* hexagonal CaYPd4Zn2 (P-6m2): LDA electronic DOS in a window of about ±0.2 eV centered on the Fermi energy 0.408 states/eV per atom
* orthorhombic Ag3CuPd2Sn2 (Amm2): r²SCAN electronic DOS in a window of about ±0.2 eV centered on the Fermi energy 0.335 states/eV per atom
* tetragonal WPtCu (P4/nmm): SCAN+rVV10 electronic DOS in a window of about ±0.2 eV centered on the Fermi energy 0.434 states/eV per atom
* PtAu3 (C2/m): optB88-vdW electronic DOS in a window of about ±0.2 eV centered on the Fermi energy 0.392 states/eV per atom, average Fermi velocity 7.744 10⁵ m/s
* Y2NBi (P4/nmm): HSE06 electronic DOS in a window of about ±0.2 eV centered on the Fermi energy 0.048 states/eV per atom, GH 26.51 GPa, isotropic Young's modulus in the Voigt–Reuss–Hill (VRH) scheme 71.33 GPa, second-order elastic constant C11 121.6 GPa, second-order elastic constant C12 115.5 GPa, second-order elastic constant C13 24.16 GPa
* Ga2NSb (Pmc21), at 6 GPa: HSE06 electronic DOS in a window of about ±0.2 eV centered on the Fermi energy 0.122 states/eV per atom
* cubic SrMg2Y (Fm-3m): TPSS electronic DOS in a window of about ±0.2 eV centered on the Fermi energy 1.061 states/eV per atom, average Fermi velocity 3.314 10⁵ m/s
* tetragonal ordered HgS0.8Se0.2 (I4/mmm), cell parameters taken from Pb5S4Se: r²SCAN+rVV10 electronic DOS in a window of about ±0.2 eV centered on the Fermi energy 0.660 states/eV per atom
* cubic IrAg7 (Fm-3m): LDA (VWN) electronic DOS in a window of about ±0.2 eV centered on the Fermi energy 0.419 states/eV per atom
* antiperovskite La3AlC, cell parameters taken from La3AlO: r²SCAN electronic DOS in a window of about ±0.2 eV centered on the Fermi energy 0.670 states/eV per atom
* C16 Zr2Ni (I4/mcm), +1.5% uniaxial strain along [110]: PBEsol electronic DOS in a window of about ±0.2 eV centered on the Fermi energy 1.030 states/eV per atom, E_strain 0.430 meV/atom, uniaxial stress (tension positive) 0.591 GPa
* monoclinic ordered Ba0.5Sr0.5SbAs (Pm): TM (remark: doubtful) electronic DOS in a window of about ±0.2 eV centered on the Fermi energy 0.289 states/eV per atom
* NbPt (Pmma), +3.6% shear strain between [010] and [001]: PBEsol+SOC electronic DOS in a window of about ±0.2 eV centered on the Fermi energy 0.878 states/eV per atom, average Fermi velocity 3.806 10⁵ m/s
* tetragonal ordered CoGa0.5Al0.5 (P4/mmm): SG4 electronic DOS in a window of about ±0.2 eV centered on the Fermi energy 0.583 states/eV per atom, average Fermi velocity 2.465 10⁵ m/s
* Ta4SiC2Sb (P-6m2): rSCAN electronic DOS in a window of about ±0.2 eV centered on the Fermi energy 0.394 states/eV per atom
* AgCuS (P63/mmc), on the lattice of NaCuS: vdW-DF-cx electronic DOS in a window of about ±0.2 eV centered on the Fermi energy 0.068 states/eV per atom
* tetragonal SrTi2Pt2 (I4/mmm): LDA electronic DOS in a window of about ±0.2 eV centered on the Fermi energy 0.623 states/eV per atom
* cubic ZnPtAs (F-43m), cell parameters taken from MgPtAs: HSE03+SOC electronic DOS in a window of about ±0.2 eV centered on the Fermi energy 0.343 states/eV per atom, average Fermi velocity 8.265 10⁵ m/s
* tetragonal Ag4H3F (I4/mmm): r²SCAN electronic DOS in a window of about ±0.2 eV centered on the Fermi energy 0.046 states/eV per atom
* Pt3SeS3Te2 (P3m1), +1.2% biaxial strain in the (0001) plane: optB88-vdW electronic DOS in a window of about ±0.2 eV centered on the Fermi energy 0.400 states/eV per atom
* orthorhombic AuMg3Zn2 (Amm2): vdW-DF3-opt2 electronic DOS in a window of about ±0.2 eV centered on the Fermi energy 0.257 states/eV per atom
* cubic MgLa3O (Pm-3m): SCAN+rVV10 (remark: doubtful) electronic DOS in a window of about ±0.2 eV centered on the Fermi energy 0.640 states/eV per atom
* tetragonal Pd2RhAl (P4/mmm): HISS electronic DOS in a window of about ±0.2 eV centered on the Fermi energy 0.628 states/eV per atom, average Fermi velocity 5.252 10⁵ m/s, GH 62.06 GPa, isotropic Young's modulus in the Voigt–Reuss–Hill (VRH) scheme 168.9 GPa, second-order elastic constant C11 244.8 GPa, second-order elastic constant C12 188.0 GPa
* triclinic AgAl5 (P-1): r²SCAN electronic DOS in a window of about ±0.2 eV centered on the Fermi energy 0.310 states/eV per atom
* NbIrNiAl (F-43m): HSE06 electronic DOS in a window of about ±0.2 eV centered on the Fermi energy 0.838 states/eV per atom, average Fermi velocity 2.565 10⁵ m/s
* W (P6/mmm): PBEsol electronic DOS in a window of about ±0.2 eV centered on the Fermi energy 1.262 states/eV per atom, average Fermi velocity 3.776 10⁵ m/s
* tetragonal LiIn3 (I4/mmm): HSE06 electronic DOS in a window of about ±0.2 eV centered on the Fermi energy 0.344 states/eV per atom, average Fermi velocity 12.15 10⁵ m/s
* cubic WAl (Fd-3m): HSEsol electronic DOS in a window of about ±0.2 eV centered on the Fermi energy 0.148 states/eV per atom
* orthorhombic Y2Mn2Ga (Cmmm): r²SCAN+rVV10 electronic DOS in a window of about ±0.2 eV centered on the Fermi energy 0.815 states/eV per atom
* PtAl4Si (P4/mmm): PBEsol electronic DOS in a window of about ±0.2 eV centered on the Fermi energy 0.271 states/eV per atom, GH 47.59 GPa, isotropic Young's modulus in the Voigt–Reuss–Hill (VRH) scheme 124.7 GPa, second-order elastic constant C11 161.6 GPa, second-order elastic constant C12 91.91 GPa, second-order elastic constant C13 84.23 GPa
* tetragonal TaPt (P4/nmm), +3% (100) biaxial strain: PBEsol electronic DOS in a window of about ±0.2 eV centered on the Fermi energy 0.481 states/eV per atom, average Fermi velocity 5.489 10⁵ m/s, E_strain 19.22 meV/atom, mean in-plane stress (negative in compression) 5.803 GPa
* tetragonal Zr2Ga (I4/mcm): HISS electronic DOS in a window of about ±0.2 eV centered on the Fermi energy 0.763 states/eV per atom